Calculated properties

At the r²SCAN+rVV10 level, MnCoS₂ (P-4m2) shows a V/N of 16.0 Å^3/atom. According to HSE06, Au7In2Ga2 (C2/m) (-1.5% biaxial strain in the (001) plane) has a V/N of 19.8 Å^3/atom.